First-principles data

According to band alignment in G0W0 (on r2SCAN's bands), the Sr₂PbO₄(111) surface (space group Pbam) has a G0W0 ionization potential of 5.78 eV and a G0W0 electron affinity of the most stable surface of 2.77 eV.
According to band alignment in G0W0 (on r2SCAN's bands), the CuAu-I GaAlAs₂(100) surface has a G0W0 ionization potential of 6.05 eV and a G0W0 electron affinity of the most stable surface of 3.92 eV.
At the band alignment in G0W0 (on r2SCAN's bands) level, the Lu₂GeO₅(110) surface (space group C2/c) (remark: about 0.5 eV more on a face of like energy) shows a G0W0 ionization potential of 8.95 eV and a G0W0 electron affinity of the most stable surface of 2.59 eV.
At the band alignment in G0W0 (on r2SCAN's bands) level, the (110) surface of NdNb2O6F (space group Imma) (remark: the crystal distorts in a learned potential; 4f levels left out) shows a G0W0 ionization potential of 7.83 eV, a depth of the G0W0 quasiparticle conduction band edge below the vacuum level of 3.69 eV, a conduction-band margin for H₂ generation at pH 7 from one-shot GW of 0.34 eV, a G0W0 driving force for oxygen evolution at pH 7 of 2.58 eV and a limiting driving force for water splitting at pH 7 on the most stable surface (G0W0) of 0.34 eV.
Measurements on Zn2SnO4 (Fd-3m) find an ionisation energy of 7.94 eV and an electron affinity of 4.1 eV. At the band alignment in G0W0 (on r2SCAN's bands) level, the Zn₂SnO₄(31̄2̄1) surface (space group R3̄) (remark: a learned potential puts a cut that couldn't be used 0.08 J/m² lower) shows a G0W0 ionization potential of 7.85 eV and a G0W0 electron affinity of the most stable surface of 4.41 eV.
According to band alignment in G0W0 (on r2SCAN's bands), the GaAlSb₂(110) surface (space group I4̄2d) has a G0W0 ionization potential of 5.45 eV and a G0W0 electron affinity of the most stable surface of 3.90 eV.
According to band alignment in G0W0 (on r2SCAN's bands), the (11-20) surface of LiBC (space group P63/mmc) (remark: about 0.9 eV more on a face of like energy) has a G0W0 ionization potential of 4.62 eV and a depth of the G0W0 quasiparticle conduction band edge below the vacuum level of 2.91 eV.
According to band alignment in G0W0 (on r2SCAN's bands), the Sr₃(BO₃)As(112̄4) surface (space group P6₃/mmc) has a G0W0 ionization potential of 4.48 eV and a depth of the G0W0 quasiparticle conduction band edge below the vacuum level of 1.03 eV.
According to band alignment in G0W0 (on r2SCAN's bands), the (100) surface of HoO(NO3) (space group Aem2) (remark: 4f levels left out) has a G0W0 ionization potential of 9.65 eV and a G0W0 electron affinity of the most stable surface of 3.73 eV.
At the band alignment in G0W0 (on r2SCAN's bands) level, the (100) surface of PrSbO4 (space group P21/c) (remark: about 1.2 eV more on a face of like energy; 4f levels left out) shows a G0W0 ionization potential of 7.40 eV, a depth of the G0W0 quasiparticle conduction band edge below the vacuum level of 2.80 eV, a G0W0 valence band offset (hole barrier) from rutile TiO₂ of -0.78 eV and a G0W0 quasiparticle barrier height min(Φe, Φh) from TiO₂ (rutile) of -0.78 eV.
At the band alignment in G0W0 (on r2SCAN's bands) level, the Bi₂WO₆(110) surface (space group C2/m) (remark: about 0.4 eV more on a face of like energy; the crystal distorts in a learned potential) shows a G0W0 ionization potential of 6.93 eV and a depth of the G0W0 quasiparticle conduction band edge below the vacuum level of 3.65 eV.
According to band alignment in G0W0 (on r2SCAN's bands), the cubic Bi₂Sn₂O₇(110) surface (remark: the crystal distorts in a learned potential) has a G0W0 ionization potential of 7.41 eV and a G0W0 electron affinity of the most stable surface of 3.32 eV.
At the band alignment in G0W0 (on r2SCAN's bands) level, the (10-11) surface of CaAg2Se2 (space group P-3m1) shows a G0W0 ionization potential of 5.81 eV and a G0W0 electron affinity of the most stable surface of 4.14 eV.
According to G0W0@r2SCAN, with the vacuum from r2SCAN, the CaFe2O4-type SrIn₂O₄(001) surface has a G0W0 ionization potential of 7.13 eV and a depth of the G0W0 quasiparticle conduction band edge below the vacuum level of 3.27 eV.
At the band alignment in G0W0 (on r2SCAN's bands) level, the columbite-type ZnV₂O₆(010) surface shows a G0W0 ionization potential of 9.26 eV and a G0W0 electron affinity of the most stable surface of 5.86 eV.
According to G0W0@r2SCAN, with the vacuum from r2SCAN, the Mg₃WN₄(010) surface (space group Pmn2₁) has a G0W0 ionization potential of 6.13 eV and a depth of the G0W0 quasiparticle conduction band edge below the vacuum level of 0.89 eV.